Calculated properties

monoclinic Au₂CdSn (space group Pm) by DFT-r2SCAN → DOS near E_F (about ±0.2 eV) 0.321 states/eV per atom, mean Fermi velocity ⟨v_F⟩ 9.490 10⁵ m/s, Drude ħω_p (rms average over x, y and z) 6.931 eV, ρ × λ (directional average) 11.72 10⁻¹⁶ Ω m²
Co2CrSe4 (space group P-42m), on the lattice of Co2CrS4 by rVV10+SOC → DOS near E_F (about ±0.2 eV) 0.854 states/eV per atom, largest local magnetic moment (spin contribution) 0.673 Bohr magnetons, maximum absolute local orbital moment 0.034 Bohr magnetons